Crystal & Symmetry & Case & observed & Functional & Result \\
\hline
SnCaO$_3$ & R-3 & - & SnCaO3 (Pnma): thermal conductivity = 0.0333 W/(cm K) (ceramic, 338.6 K, sample density 5.08 g/cm3, water absorption 0.57%, longitudinal heat flow), thermal conductivity = 0.0302 W/(cm K) (317.9 K, specimen density 5.08 g/cm3, 0.57% water absorption, second run) & r2SCAN meta-GGA & a-axis lattice thermal conductivity at room temperature (r2SCAN, phonon BTE) 13.84 W/m·K; b-axis κ$_l$ at room temperature obtained by solving the BTE with the r²SCAN functional 13.84 W/m·K; c-axis κ$_{lat}$ at room temperature from first-principles Boltzmann transport (r²SCAN) 9.53 W/m·K; thermal-conductivity-weighted median phonon mean free path at room temperature from r2SCAN BTE calculations 74.2 nm; κ$_L$ (avg., isotopically pure, 300 K, r2SCAN-BTE) 12.59 W/m·K; Γ$_{4ph}$/Γ$_{total}$ of heat-carrying phonons (r2SCAN, 300 K) 3.2 % \\
NaCl-type LaO & - & - & - & r2SCAN meta-GGA & lowest principal value of ρ$_e$-ph at room temperature from r2SCAN with any correction for spin-orbit interaction 32.19 uOhm cm \\
Sc$_4$BS$_3$ & Cmmm & - & - & isotropic Eliashberg theory in r2SCAN & superconducting transition temperature from isotropic Eliashberg theory 0.0 K \\
CdPdLa(11-21) surface & P-62m & - & - & r2SCAN meta-GGA & γ$_{surf}$ 0.93 J m⁻² \\
Al$_4$SiO$_8$ & C2/m & - & - & r2SCAN meta-GGA & cell volume per atom 9.5 A^3/atom \\
spinel Fe$_2$CoO$_4$ & Fd-3m & - & - & Boltzmann equation in r2SCAN+U & mean relative phonon linewidth at room temperature (r2SCAN+U) 1.7 % \\
Ca2Si3O8 & C2/m & - & - & DD-RSH-CAM & theoretical excess of the smallest direct bandgap over the fundamental bandgap at the DD-RSH-CAM level 0.30 eV \\
Al$_6$Fe$_6$Hf & Immm & - & - & r2SCAN meta-GGA & formation energy -0.33 eV per atom \\
Zn$_2$MgSe$_3$ & Imm2 & - & - & DD-RSH-CAM with spin-orbit coupling & theoretical E$_{gap}$ 3.41 eV \\
BaLa5Bi6 & C2/m & - & - & r2SCAN+rVV10 & formation energy -1.23 eV per atom \\
CdNaCl$_3$ & Pnma & - & - & HSE06 hybrid DFT & theoretical smallest direct band-gap energy E$_g$,dir 4.52 eV \\
B3 BeSe & - & - & - & Boltzmann equation in r2SCAN & r2SCAN BTE coherent share of κ$_{lat}$ at room temperature 0.34 %; κ$_L$,max/κ$_L$,min at room temperature (r2SCAN, BTE) 1.00; lattice thermal conductivity along the least conductive direction at room temperature (BTE, r2SCAN) 100.19 W/m·K; average phonon broadening relative to mode frequency at room temperature from the BTE with the r2SCAN functional 0.20 %; directionally averaged lattice contribution to the thermal conductivity at room temperature (DFT, r2SCAN) 100.0 W/m·K \\
SnZnAg$_2$Te$_3$Se & Cm & wavelength: 633, thickness: 10 & - & GGA-PBEsol & flat-surface solar absorptance 68 %; daylight transmittance at a film thickness of 10 nm 51 %; width of the hyperbolic energy window 0.00 eV; reflectance difference between polarizations at 633 nm 5 points; ⟨σ$_{abs}$⟩/V over the 400–700 nm band for a small sphere in H₂O 8.0 μm² per μm³; ⟨σ$_{abs}$⟩/V over the 700–1350 nm band for a small sphere in H₂O 4.5 μm² per μm³ \\
HgNi$_2$Y$_2$ & Cmmm & - & - & r2SCAN meta-GGA & modulus of rigidity 33 GPa; elastic modulus 89 GPa \\
GdNi & Cmcm & - & density = 8705 kg/m³ (CrB type, polycrystal) & r2SCAN meta-GGA & ρ$_{calc}$ 8.81 g cm⁻³; decomposition energy ΔE$_d$ (compound minus competing phases) -26 meV atom⁻¹; cohesive energy of the solid 4.65 eV per atom; electronic density of states at the Fermi level N(E$_F$) 0.69 per eV per atom \\
NaCl-type TlI & - & - & - & HSE06, with r2SCAN's spin-orbit correction & theoretical energy gap of the photodiode's absorbing layer 2.21 eV \\